DFT results

With DFT (r2SCAN), we obtain for O3PtSr (P6322, #182) a V/N of 15 A^3/atom.